Calculated properties

According to VASP (PBEsol), ZnTe, doped with 10^20.2 cm⁻³ P, grown at 400 °C with anion share 0.3 (remark: an upper limit) has a log₁₀ of the concentration of compensating charges in cm⁻³ of 12. According to r2SCAN meta-GGA, Na$_4$BaO$_3$ (R$\bar{3}$) has a formation energy from the elements of -1.66 eV per atom. At the r2SCAN meta-GGA level, Li2Po (Fm-3m) shows a net spin moment of 0.00 μ_B/atom. According to r2SCAN meta-GGA, La$_3$CuGeS$_7$ (P6$_3$) has a B$_0$ of 64 GPa. At the DFT (PBE) level, BaSc6Sb4 (I4/mmm) shows a crystal density of 5.03 g/cm3, an energy of cohesion of 4.15 eV per atom and a N(E$_F$) of 0.87 per eV per atom. At the HSE06 hybrid DFT level, Na$_3$ScBr$_6$ (R3) shows a calculated lowest direct bandgap of 4.74 eV. At the DFT (PBE) level, BaLaAu$_2$ (Fm$\bar{3}$m) shows a calculated band gap E$_g$ of 0.00 eV. At the VASP (PBEsol with hybrid band edges) level, a 4H-SiC crystal grown in hydrogen (10^−4 bar, 1600 °C, anion share 1) with Al incorporated at 10^19.05 cm⁻³ and then heat-treated at 1250 °C (remark: hydrogen from H2 or its compound with the anion, whichever gives it the lower chemical potential) shows a common logarithm of the number of holes per cubic centimeter of 16.68, a log₁₀ of the concentration of compensating charges in cm⁻³ of 15.57, a log₁₀ of the solute saturation concentration in cm⁻³ of 19.46 and a dopant supersaturation of -0.260 eV. At the r2SCAN+rVV10 level, LiBiCr2O8 (I-4) shows a formation energy from the elements of -1.82 eV per atom. According to DFT (PBEsol), (2/3 CN + 1/3 P)/3C-SiC(111) (C face, ε = −2.5%) has a ΔE of the grafting reaction of 0.391 eV per site. According to r2SCAN meta-GGA, Hg$_3$Zn (P6$_3$/m) has a crystal density of 12.09 g/cm3, an energy of cohesion of 0.62 eV per atom and a N(E$_F$) of 0.303 per eV per atom. According to r2SCAN meta-GGA, pyrochlore Lu$_2$Pt$_2$O$_7$ has a crystal density of 11.04 g/cm3, an energy relative to the most stable decomposition products of -129 meV per atom and an energy of cohesion of 5.85 eV per atom.